{"formula": "Sn2In3Ba", "sg": "C2/m", "xc": "r2SCAN", "number of electrons in occupied 5p states per Ba atom": 6.0, "Ba 5p-band center vs. E_F (occupied states) [eV]": -14.33, "number of electrons in occupied 5s states per In atom": 1.3, "In 5s-band center vs. E_F (occupied states) [eV]": -5.28, "number of electrons in occupied 5p states per In atom": 1.9, "In 5p-band center vs. E_F (occupied states) [eV]": -3.38}
{"formula": "AcInP2O8", "sg": "P-3", "xc": "r2SCAN", "EFG tensor eigenvalue V_zz for P [×10²¹ V/m²]": -0.56, "EFG asymmetry (P)": 0.00}
{"formula": "BaW6O18", "sg": "P6mm", "xc": "r²SCAN+U", "ρλ product along the least favorable axis [×10⁻¹⁶ Ω m²]": 51.5, "transport spin polarisation [%]": 18}
{"formula": "ScPdAuZn", "sg": "F-43m", "xc": "r2SCAN", "plasma frequency ω_p [eV]": 6.40, "Fermi-surface rms average of v_F [×10⁵ m/s]": 7.62, "figure of merit ρ_0λ [×10⁻¹⁶ Ω m²]": 9.40}
{"formula": "NiLiN", "sg": "Pmc2_1", "xc": "r2SCAN", "B/G": 2.00, "v_l [km/s]": 5.66, "v_t [km/s]": 3.10, "mean acoustic wave velocity [km/s]": 3.46, "characteristic Debye temperature Θ [K]": 441, "minimum lattice thermal conductivity κ_min [W/mK]": 1.2}
{"formula": "LaRhGeSi", "sg": "P21/m", "xc": "r2SCAN", "plasma frequency ω_p [eV]": 2.70, "Fermi-surface rms average of v_F [×10⁵ m/s]": 3.26, "figure of merit ρ_0λ [×10⁻¹⁶ Ω m²]": 25.2, "smallest principal plasma frequency [eV]": 2.63, "ω_p,max [eV]": 2.77, "ρλ along the most favorable axis [×10⁻¹⁶ Ω m²]": 23.8}
{"formula": "CrTb3Se6", "sg": "Pnnm", "xc": "r2SCAN", "net magnetic moment excluding 4f moments [μB per formula unit]": 3, "magnetisation excluding the 4f contribution [T]": 0.15}
{"formula": "Sr2NiGe2", "sg": "C2/m", "xc": "r2SCAN", "average interband ε₂ between 800 and 2500 nm": 15}